- WMo3Se4S4 [P3m1, #156]: r2SCAN+rVV10 conduction-band density-of-states effective mass 1.2 m_0, conduction band effective density of states N_c at 300 K 3.5e+19 cm^-3, E_CB2 − E_CB1 0.32 eV, hole effective mass 0.95 m_0, effective hole mass for density of states calculations 0.85 m_0, N_V (300 K) 2e+19 cm^-3
- La8As3PS4 [R-3m]: r2SCAN+rVV10 free-carrier plasma energy without interband screening 4.02 eV, smallest principal Drude plasma energy ħω_p 3.91 eV, first (lowest) plasmon energy 1.52 eV, transparency window width above the plasmon energy 0.46 eV, solar absorptance α_s (opaque) 56 %, light transmittance τ_v of a 10 nm layer 68 %
- Fe-Co compound FeCo2 [C2/m, #12]: r2SCAN magnetic moment 2.21 μ_B/atom
- Cr-Ni-Rh compound Cr2NiRh [P4/mmm, #123]: r2SCAN highest spin moment in any atom-centred sphere 2.71 μ_B, avg. spin splitting (VBM − 1 eV to VBM) 0.132 eV, mean spin splitting ⟨ΔE_s⟩ of the empty bands (lowest 1 eV) 0.13 eV, maximum spin polarisation of the current 16 %, energy of the lowest competing magnetic order relative to the lowest altermagnetic order 165 meV per magnetic atom
- CuAu3Zn4 [R-3m]: r2SCAN Drude plasma energy ħΩ_p 8.88 eV, rms Fermi velocity ⟨v_F²⟩^(1/2) 14.0 ×10⁵ m/s, figure of merit ρ_0λ 8.92 ×10⁻¹⁶ Ω m², minimum plasma energy ħω_p 8.50 eV, maximum plasma frequency 9.07 eV, ρλ product along the best axis 8.54 ×10⁻¹⁶ Ω m²
- Y-Zn-Ga compound YZn5Ga2 [Immm, #71]: r2SCAN free-carrier plasma energy without interband screening 5.04 eV, smallest principal Drude plasma energy ħω_p 4.69 eV, first (lowest) plasmon energy 13.28 eV, plasmonic figure of merit −ε′/ε″ at 633 nm 0.03, solar absorptance α_s (opaque) 37 %, light transmittance τ_v of a 10 nm layer 16 %
- Ba-Cu-Ga compound BaCu3Ga2 [C2/m, #12]: r2SCAN L* (CIELAB colour) 80, colour parameter a* 1, CIELAB b* 6, colour coordinate C* (CIELAB) 6
- NaAg2CrBr6 [R3]: r2SCAN+U+rVV10 V/N 26.0 Å³/atom